Calculated properties

Formula; Case; Theory; Remark; Result
H-covered Ru(0001) (θ = 1 ML, fcc sites); "C atom (in C8H23N2Si; bonded to 2 H, N and C; C-N 1.46 Å, C-C 1.52 Å; one of 2 alike) of reacted SiH2(NEt2)2 (turned into C8H23N2Si (with H from the slab, on Ru)), adsorbed at a surface density of 0.63 × 10¹⁴ per cm²"; r2SCAN ΔSCF on r2SCAN+rVV10 geometries; "not checked against measurements; other products may be lower; the hole is probably overscreened in this small cell"; "core-level C 1s binding-energy shift (relative to C bonded to 2 H, N and C in gaseous SiH2(NEt2)2, after adding the adsorbate-free surface's work function) -0.21 eV; final-state (screening) part of the C 1s shift (relative to C bonded to 2 H, N and C in gaseous SiH2(NEt2)2, after adding the adsorbate-free surface's work function) -1.64 eV"
amorphous Ta2O5 with 4.7 OH per nm²; "C atom (in C5H16NSi, which has no bond to the surface; bonded to 3 H and N; C-N 1.48 Å) of reacted SiMe3(NMe2) (turned into C5H16NSi (with H from the slab, with no bond to the surface)), coverage 0.79 per nm²"; HSE06 ΔSCF on r2SCAN+rVV10 geometries; "not checked against measurements; one small patch, and a learned potential made the glass; the surface is metastable, as it has a lower form; other products may be lower"; C 1s CLS (reference: C bonded to 3 H and 1 N in gaseous TMSDMA) 0.84 eV